CHC(O)CF$_2$O(ads) → CHC(O)CFO(ads) + F(ads) on the Cu(111) surface by r2SCAN+rVV10//rev-vdW-DF2 (remark: the same calculation in rev-vdW-DF2 missed its lab check) -> activation energy from the adsorbed reactant 0.17 eV
surface reaction Mo(CH$_3$)Br$_3$_ads → MoBr$_3$_ads + CH$_3$_ads over Mo(110) by rev-vdW-DF2 (remark: this method missed its lab check; the path may rise further; only an estimate, as no saddle converged; a reactant or product has no intact minimum; further bonds break past the saddle) -> activation energy from the adsorbed reactant 0.05 eV
the reaction SiFI3* → SiFI2* + I* on Si-terminated CoSi2(111) by r2SCAN+rVV10//rev-vdW-DF2 (remark: the same calculation in rev-vdW-DF2 missed its lab check) -> activation energy from the adsorbed reactant 0.63 eV, transition-state energy referenced to the vapor-phase reactant -0.03 eV
the reaction CHCHCCCHCHCC* → CCCHCHCC* + C2H2* on Al/Ir-terminated IrAl(110) by RPBE//rev-vdW-DF2 -> activation energy from the adsorbed reactant 1.46 eV
reaction Ru(cod)(CO)* → Ru(cod)* + CO* on Ru(0001), cod: 1,5-cyclooctadiene by optB88-vdW//rev-vdW-DF2 (remark: the same calculation in rev-vdW-DF2 missed its lab check; an earlier saddle may be higher) -> activation energy from the adsorbed reactant 0.31 eV
the reaction Ti(N(CH3)2)2(Cp)* → Ti(N(CH3)2)2* + (Cp)* on Si-terminated C49-TiSi2(021) (axes a < c < b) by r2SCAN+rVV10//rev-vdW-DF2 (remark: the same calculation in rev-vdW-DF2 missed its lab check; only an estimate, as no saddle converged) -> activation energy from the adsorbed reactant 1.53 eV
elementary step CH$_2$C* + * → CH$_2$* + C* on Rh(211) by rev-vdW-DF2 (remark: this method missed its lab check) -> activation energy from the adsorbed reactant 1.27 eV
the reaction chain-C6* → CCCC* + C2* on Si-terminated IrSi(011) (axes b < a < c), chain-C6: a chain of bare carbon atoms by RPBE//rev-vdW-DF2 -> activation energy from the adsorbed reactant 2.12 eV
reaction AlH(Me-amd)* → Al(Me-amd)* + H* on Al/Ni-terminated NiAl(110), Me-amd: N,N'-dimethylacetamidinate by rev-vdW-DF2 (remark: this method missed its lab check) -> activation energy from the adsorbed reactant 0.13 eV
the reaction CH2CO* → CH2* + CO* on Ni-terminated δ-Ni2Si(100) (axes b < a < c) by RPBE//rev-vdW-DF2 -> activation energy from the adsorbed reactant 0.06 eV, transition-state energy referenced to the vapor-phase reactant -0.61 eV
reaction tmm* → CH2C(CH)CH2* + H* on Si-terminated tetragonal MoSi2(112), tmm: trimethylenemethane by RPBE//rev-vdW-DF2 -> activation energy from the adsorbed reactant 1.44 eV
the reaction SiHCl3* → SiCl3* + H* on W(110) by r2SCAN+rVV10//rev-vdW-DF2 (remark: the same calculation in rev-vdW-DF2 missed its lab check; it probably has a faster way to split; the saddle is mainly another motion than the bond's breaking) -> activation energy from the adsorbed reactant 0.18 eV, transition-state energy referenced to the vapor-phase reactant -0.54 eV